Computed values

compound & system & functional & remark & result \\
\hline
an O vacancy near the interface of amorphous SiO2 on amorphous InGaZnO4 (model 2) & 1.8 Å into the amorphous SiO2 from interface 1, total charge 0, reaction: Si-Si + HCl → Si-Cl + H-Si & HSE06 & one path at one site in one model; may include a change elsewhere in the stack; not checked against measurements & forward barrier height 0.42 eV; back-reaction barrier, Eb,rev 3.63 eV; reaction energy, ΔE -3.21 eV \\
near-interfacial oxygen vacancy in the SiO₂/Si(001) system & 0.0 Å into the Si from interface 1, total charge +1, reaction: Si-H-Si → Si-Si + H on a nearby anion & HISS & one path at one site in one model; more than one step, with one saddle converged; not checked against measurements & forward barrier height 1.71 eV; back-reaction barrier, Eb,rev 1.37 eV \\
a Si dangling bond (backed by two N and one O) near the interface of Si4O5N2 on Si(001) & 4.1 Å into the amorphous Si4O5N2 from interface 1, total charge 0, reaction: Si-H + H2O → Si-OH + H2 & HISS & one path at one site in one model; an end point may not be fully relaxed; not checked against measurements & forward barrier height 0.07 eV; back-reaction barrier, Eb,rev 2.00 eV; reaction energy, ΔE -1.92 eV \\
near-interface Ge dangling bond with three Ge–Si back bonds in the SiO₂/unstrained Si₀.₇₅Ge₀.₂₅(001) system & 0.5 Å into the Si0.75Ge0.25 from interface 2, total charge +1, reaction: Ge-H + H in a bond of the channel → bare Ge + H2 & HISS & one path at one site in one model; the reactants have a lower arrangement; the same calculation in HSE06 missed its lab check & forward barrier height 1.03 eV; reaction energy, ΔE 0.19 eV \\